First-principles data

- rutile tin dioxide (space group P4<sub>2</sub>/mnm, tetragonal): DFT-PBEsol (remark: the highest polar mode's) zone-center transverse-optic mode frequency ω<sub>TO</sub> 576 cm^-1